Computed values

Task: estimate the MS2 result for the Ge_Al× defect (next to 11 Al and 1 Ge) in Al₈Ge (I4/mmm) (27-atom cell, Ge-rich) (remark: doubtful: it includes the strain energy of another functional's geometry).
Answer: ΔEf 0.30 eV